chlorine-doped cubic SrTiO3 (space group Pm-3m), 2.08% O-site substitution, 1.0×10²¹ cm⁻³, periodic array of neutral dopants, at the undoped r2SCAN lattice, no spin-orbit coupling | LAK on r²SCAN geometries (remark: the same calculation in HSE06 missed its lab check; forms that distort the whole host were lower) | computed host band gap change from the same number of free electrons alone (jellium countercharge, no dopant atoms) 0.090 eV | optical effective mass for the same electron doping modelled by a uniform neutralising background instead of dopants 0.772 mₑ | intraband plasma frequency of the pure host at equal electron doping with a homogeneous neutralizing background 1.37 eV
the gas-phase dissociative electron attachment e⁻ + Zr(NHtBu)(OMe)3 → Zr(NHtBu)(OMe)2 + OCH3⁻ | B2GP-PLYP-D3(BJ)//ωB97X-D3(BJ) (remark: not checked against measurements) | reaction threshold energy from thermochemistry at 0 K 3.44 eV
freestanding (010)-oriented Hf0.5Zr0.5O2 thin film 6 cation layers thick, cut from the ferroelectric orthorhombic Pca2_1 phase, polar axis c, Hf and Zr in alternate planes, at -1.5% biaxial strain, bare | PBEsol on r²SCAN+rVV10 geometries (remark: not checked against measurements; it may have no barrier to the lower form; only metastable) | surface energy γ (mean of both faces, relative to the equally strained crystal) 1.88 J/m2 | energy above the unstrained bulk P21/c phase 575.0 meV per cation | absolute vacuum-level difference between the two surfaces 0.00 eV
non-crystalline In-Zn oxide of metal composition In:Zn = 1:2, O atom (bonded to 1 In and 3 Zn; 2.98 Å from the defect) at an O vacancy holding two H (charge 0; as two H on metals; the missing O was bonded to 2 In and 2 Zn; nearest metals In at 2.1 Å, Zn at 2.2 Å, Zn at 2.4 Å, In at 2.8 Å and Zn at 3.0 Å) | DFT (r2SCAN) (remark: not checked against measurements; a learned potential made the glass; includes a lasting rearrangement of the glass; with the core hole its sign may differ) | O 1s binding energy shift without final-state effects, relative to the O average in the defect-free film 0.04 eV | ΔE_B(O 1s, initial state) with respect to the same site in the defect-free cell 0.04 eV
interstitial Si near the interface of HfO2/SiO2 on Si(001), 2.6 Å into the amorphous SiO2 from interface 1, the upper (001) face of Si against SiO2, bonded to 2 O at charge +2, bonded to 1 O + 2 Si at charge -2 | HISS (remark: one site in one model; one charge is only metastable; includes a wider rearrangement of the stack; the defect moves or rebonds away from this site; its depth differs with its charge; the same calculation in HSE06 missed its lab check) | thermodynamic transition level ε(+2/0) relative to the Si valence band maximum -0.44 eV
a Ga dangling bond (backed by three As) near the interface of Al2O3 on In0.5Ga0.5As(110), 1.2 Å into the In0.5Ga0.5As from interface 1, the upper (110) face of In0.5Ga0.5As against Al2O3, total charge 0, reaction: Ga-H + H2O → Ga-OH + H2 | HSE06 + transition-state theory with a kT/h prefactor (remark: one path at one site in one model; not checked against measurements) | log10 of the forward rate constant (s⁻¹) from the ZPE-corrected barrier at 125 °C 2.8 | log10 of the forward rate constant (s⁻¹) from the ZPE-corrected barrier at 400 °C 7.2
a single Ta adatom on Mo(211) | transition-state theory on r²SCAN+rVV10 (remark: this method missed its lab check on barriers; the slab's magnetism may be an artefact) | k_hop per path along the easiest direction (T = 25 °C) 2500 s⁻¹ | k_hop per path along the easiest direction (T = 100 °C) 150000 s⁻¹ | k_hop per path along the easiest direction (T = 250 °C) 1.7e+07 s⁻¹ | k_hop per path along the easiest direction (T = 400 °C) 2.2e+08 s⁻¹
charge-compensated Pr-doped tetragonal Hf0.5Zr0.5O2 (P42/nmc) with Pr on 18.8% of cation sites and vacancies on 4.69% of O sites, stress-free, one quasi-random Hf13Zr13Pr6O61 cell | HSE06 on r²SCAN+rVV10 geometries (remark: the same calculation in r2SCAN+rVV10 missed its lab check; the polar phase is strongly distorted; the tetragonal cell is distorted, and is tetragonal only on average; nearer to cubic than to tetragonal) | energy relative to the polar o-phase (Pca2_1) -49.0 meV per formula unit
•N≡Ga3 dangling bond with an added H, near the interface of HfO2 on GaN(0001), 1.3 Å into the GaN from interface 2, the N face, (000-1), of GaN against HfO2 | hybrid DFT (HSE06) (remark: one site in one model; a lower structure may be missing; not checked against measurements) | E_b,H (positive if bound) w.r.t. interstitial H 5.1 Å into GaN at E_F = E_V(GaN) 1.06 eV | binding energy (positive if bound) relative to interstitial H 5.1 Å into the GaN, Fermi level at mid-gap of GaN 2.20 eV | H trapping energy relative to the H interstitial 5.1 Å into GaN (positive = bound), E_F = E_C of GaN 1.86 eV
SiH3N(CH3)2 adsorbate on the Si termination of CoSi2(111) with an existing PF3 adlayer (1.8 PF3 nm⁻²), 1.12 nm² cell | RPBE//rev-vdW-DF2 (remark: the same calculation in rev-vdW-DF2 missed its lab check on clean surfaces) | adsorption energy E_ads (negative = bound) 0.29 eV | change in E_ads with respect to the pristine surface (positive = less strongly bound) 0.22 eV
wet chemical oxidation of the Si-Si bond of SiF3-SiH2F (Si cluster model) with aqueous H2O2, 3 further explicit waters, etchant at 1 mol/L, an alternative to the lowest path found, multistep oxidation | PBE0-D3(BJ)/SMD//B3LYP-D4 (remark: this method missed its lab check) | ΔG‡(25 °C, largest rise from reactants or any earlier minimum) 28.4 kJ mol⁻¹
gaseous PhPO3H2, name: phenylphosphonic acid | G0W0@ωB97X-D3(BJ)//ωB97X-D3(BJ) | IE of occupied level 13, numbered from the top with degenerate levels merged 15.7 eV | IE of occupied level 14, numbered from the top with degenerate levels merged 16.5 eV | IE of occupied level 15, numbered from the top with degenerate levels merged 17.7 eV | IE of occupied level 16, numbered from the top with degenerate levels merged 18.7 eV | IE of occupied level 17, numbered from the top with degenerate levels merged 19.7 eV
W(CH3)6* → W(CH3)5* + CH3* on tetragonal WSi2(112) (Si-terminated) with 14.5 Si/nm² preadsorbed, 1.24 nm² cell | rev-vdW-DF2 (remark: this method missed its lab check on clean surfaces' barriers; the search may have missed a lower arrangement of the layer) | apparent activation energy relative to the gas-phase reactant 0.01 eV
α-PdCl2(110) slab, reaction Pd* + 2 Cl* + 2 H2O(g) → Pd vacancy + Pd(OH)2(g) + 2 HCl(g) at a top Pd atom (originally bonded to 4 Cl), 1.55 nm² cell | rev-vdW-DF2//r²SCAN+rVV10 (remark: r2SCAN+rVV10 missed its lab check on which materials etch) | overall reaction energy per atom removed 6.27 eV
CHC(O)CC(O)O* on Ir(100) | r²SCAN+rVV10//rev-vdW-DF2 (remark: the same calculation in rev-vdW-DF2 missed its lab check) | energy of formation from CH4(g), H2O(g) and H2(g) 5.31 eV
cubic AlSc (#221), scandium vacancy hopping, self-diffusion, rich limits set by the pure elements or spontaneous vacancies, ignoring other compounds | optB86b-vdW on r²SCAN geometries (remark: the same calculation in r2SCAN missed its lab check; the whole cell distorts, so it may depend on the cell's size; an upper bound; diffusion in real samples may be far faster) | diffusion activation energy at the equilibrium vacancy concentration under Sc-rich conditions 2.60 eV | diffusion activation energy at the equilibrium vacancy concentration under Al-rich conditions 1.65 eV
fluorinated bixbyite In2O3(111), with 10.1 F per nm², recoil ejection of F from the surface, kick along the outward normal to the F atom, which has 1 F-In bond to the surface and is outermost, 1.78 nm² cell at 0 K | r²SCAN molecular dynamics (remark: not checked against measurements; from the kinematics of one elastic head-on hit from behind, so not a sputtering threshold) | minimum He ion energy needed to transfer the threshold recoil energy 7.35 eV | minimum Ne ion energy needed to transfer the threshold recoil energy 4.23 eV | minimum Ar ion energy needed to transfer the threshold recoil energy 4.83 eV | minimum Kr ion energy needed to transfer the threshold recoil energy 7.01 eV | minimum Xe ion energy needed to transfer the threshold recoil energy 9.56 eV | minimum electron kinetic energy needed to reach the recoil threshold 35.3 keV
GeO2 glass, reaction Ge-O + HCl → Ge-Cl + H-O of one molecule with one Ge-O bond, at one 1.74 Å bond picked as typical, with the attacked Ge bonded to 4 O, and the leaving O to 2 Ge at an angle of 127° to the bond | r²SCAN+rVV10 (remark: this method missed its lab check on reaction energies; a learned potential made the glass; the attacked bond doesn't fully break) | overall reaction energy from the free gas molecule and guest-free glass to the product (negative if downhill) 0.20 eV
non-crystalline In-Zn oxide of metal composition In:Zn = 5:1, O atom (bonded to 4 In at 2.05 to 2.28 Å), defect-free, quenched sample 6 | r²SCAN with semicore states (remark: such values missed their lab check; a learned potential made the glass) | ¹⁷O QCC (C_Q) 1.99 MHz
GaAlAs2:Be (P-4m2, [Be] = 6.8×10²⁰ cm⁻³, 6.25% of Ga sites), ordered alloy, periodic array of neutral dopants, at the undoped r2SCAN lattice, no spin-orbit coupling | DFT (r2SCAN) (remark: not checked against measurements) | rigid-band E_V − E_F of the undoped host at the same hole density 0.186 eV | DOS at the Fermi level in the rigid-band approximation (undoped host, same hole density) 5.9e+21 per eV per cm³
silicon (100)-(2×1) with a single bromine on each dimer atom, etch step (*Si)2SiBr2 + HBr(g) → (*Si)SiBr3 + *SiH (HBr breaking the Si-Si back bond; once the site has reacted with 1 Br2), 1.18 nm² cell | rev-vdW-DF2//r²SCAN+rVV10 (remark: r2SCAN+rVV10 missed its lab check on barriers; a higher saddle may lie on the way; a lower path may exist; includes the strain of a crowded layer; one ligand starts as a bridge to another atom; other bonds change too; the saddle covers only a later part of the step) | ΔE‡ relative to the adsorbed state 2.31 eV | relative energy of the transition state, with the separated reactants as zero 2.13 eV | effective barrier, defined as the largest rise from any state to a later state 2.31 eV
beta-Ga2O3 (C2/m), C on O's site next to Si on Ga's site, charge 0, at a 3-fold site of O and a 4-fold site of Ga, C1 symmetry, local vibrational mode: the highest of 4, shared by the defect's C and Si | PBEsol at r²SCAN's lattice (remark: its lab check passed, but had no case like this) | ω_harm 973 cm^-1
amorphous mixed oxide of indium, gallium and zinc in the atomic proportions 1:1:2, O atom (bonded to 1 Ga and 2 Zn at 1.82 to 1.97 Å), defect-free, quenched sample 8 | LAK on r²SCAN geometries (remark: such values missed their lab check; a learned potential made the glass; the sign means little, as η is near 1) | ¹⁷O QCC (C_Q) -4.15 MHz
single Bi atom adsorbed at the B step edge (triangular microfacet) of Zn(0001) | r²SCAN+rVV10 (remark: this method missed its lab check on metal adatoms; probably depends on the cell's size; one such structure, met by chance) | ΔE_ads relative to the free atom, after incorporation into or rearrangement of the surface -2.798 eV
cubic O3Sc2, diffusion of scandium-site iron via scandium vacancies, path: the lowest for long-range travel, charge -3 | DFT (r2SCAN) (remark: a rival form or path lies close; not checked against measurements) | volume of migration, defined as +∂E_m/∂p -1.6 Å3
orthorhombic N2OSi2 (#36), nitrogen-on-oxygen antisite defect (N_O), charge +1, Cs symmetry, atom: the defect's N, with 2 Si as neighbours | HSE06 at r²SCAN's lattice | highest single-atom vibrational wavenumber with all other atoms frozen 828 cm^-1
non-crystalline In-Ga oxide of metal composition In:Ga = 2:1, O atom (neighbours In at 2.11 Å (which has 5 O), In at 2.12 Å (6 O), In at 2.29 Å (5 O), In at 2.57 Å (6 O); 2.57 Å from the defect) at an O vacancy (charge 0; the missing O was bonded to 3 In; nearest metals In at 1.6 Å, In at 1.9 Å, In at 2.3 Å, In at 3.3 Å and In at 3.5 Å) | r²SCAN ΔSCF (remark: not checked against measurements; a learned potential made the glass) | XPS chemical shift ΔE_b of the O 1s level relative to its mean in the defect-free film 0.03 eV
TiCl4 adsorbed on Si-terminated C54-TiSi2(111) precovered with 3.7 N(CH3)2 per nm², 1.36 nm² cell | optB88-vdW//rev-vdW-DF2 (remark: the same calculation in rev-vdW-DF2 missed its lab check on clean surfaces; it binds differently on the clean surface) | change in E_ads with respect to the pristine surface (positive = less strongly bound) -0.08 eV
amorphous In-Ga-Zn oxide (In:Ga:Zn = 3:1:2), Ga atom (bonded to 4 O; 2.79 Å from the defect) at interstitial H (charge +1; as a hydroxyl; nearest metals Zn at 2.4 Å, In at 2.5 Å, Zn at 2.7 Å, In at 2.8 Å and Ga at 2.8 Å) | DFT (r2SCAN) (remark: such values missed their lab check; a learned potential made the glass) | C_Q(⁷¹Ga) 12.4 MHz | η (EFG) 0.15
a free-standing (100) film of 6 cation layers cut from antipolar orthorhombic (Pbca) HfO2, indexed on a 10.0 × 5.2 × 5.0 Å cell, with 2 × (O replaced by NH) on each face per 26 Å² cell | HSE06 on r²SCAN+rVV10 geometries (remark: not checked against measurements; the bare film is only metastable) | formation energy per NH replacing one O of the pristine slab, using NH3 and producing H2O (negative if favorable) 0.804 eV
gas-phase insertion pathway from RuCl2(CO)3 + SiCl2 to Ru(SiCl3)Cl(CO)3 | ωB97X-D3(BJ) | S(products) − S(reactants) at 298 K and 1 bar -184.9 J/(mol K) | zero-point vibrational energy contribution to the heat of reaction 6.3 kJ mol⁻¹
aqueous [Hf(C3H2O4)(OH)(H2O)5]⁺, square antiprismatic, singlet, ligand bound by 2 carboxyl O; ligand, in any protonation state: malonate | ωB97M-V/SMD//B3LYP-D4 with no outer waters | highest occupied MO energy -10.090 eV | ε_LUMO (orbital may be diffuse) 0.451 eV | gas-to-solution transfer energy (continuum solvent model) -488.9 kJ mol⁻¹ | dipole moment about the center of mass 20.77 D